We ran GGA-PBE on Al2AsSb (P-4m2, No. 115) and found that its lattice constant a is 4.229 Å and its lattice constant c is 5.990 Å. We ran GGA-PBE on a neutral B interstitial in Ti3MoN2 (Imm2) (under -3% of biaxial strain in the (001) plane ({001} on the underlying tetragonal axes), 30-atom cell) and found that its density of states within about 0.4 eV of the Fermi level is 0.595 states/eV per atom. When a BaBrCl(100) slab (P4/nmm, No. 129) (4.9 Å thick film) is calculated with SCAN, the ionization potential is 7.74 eV. We ran PET-OMat-S (machine-learned potential) on an Al4InSb5(100) slab (Imm2, No. 44) (4.5 Å thick film) and found that its surface energy is 0.42 J/m². When an Al4GeO8(001) slab (C2/m, No. 12) (22.8 Å thick film) is calculated with r²SCAN, the mean distance to the nearest neighbour is 1.787 Å, the distance between the film's outermost nuclei is 21.80 Å and the shortest distance between two atoms is 1.710 Å. When a neutral Pt-on-Na antisite (15-fold site) in Na4PtRuSb4 (P-1, No. 2) (cell size N_atoms = 30) is calculated with GGA-PBE, the mean outward shift of the defect site's first shell of neighbours is -0.034 Å and the largest shift of a host atom is 0.979 Å. When a P-for-C substitution (next to 2 Mo and 4 W) in CMoW (I-4m2, No. 119) (sublattice concentration 1/10) is calculated with GGA-PBEsol, the substitution energy is 2.15 eV. We ran GGA-PBE on Li3Se3Tl (Pm-3m, No. 221) and found that its volume is 24.9 Å³ per atom. When a (110) surface slab of cobalt (around 9 Å in thickness) is calculated with GGA-PBEsol, the lattice constant a is 2.448 Å, the lattice constant b is 3.462 Å, the mean distance to the nearest neighbour is 2.358 Å and the height between the outermost atoms is 7.121 Å. When a Co-for-Li substitution in ferroelectric lithium niobate (R3c, No. 161) (sublattice concentration 1/8) is calculated with GGA-PBEsol, the lattice constant a is 5.111 Å, the lattice constant c is 13.90 Å, the mean distance from the doped site to its 6 nearest neighbours is 2.106 Å and the change in volume per atom is -0.365 %. When a freestanding sheet of antimony selenide is calculated with SCAN, the electron affinity is 4.47 eV. When P substituting for S in SrCu2S2 (I4/mmm) (1 in 10) is calculated with r²SCAN, the theoretical widest gap near the Fermi level is 1.192 eV and the theoretical gap between filled and empty levels is 0.000 eV.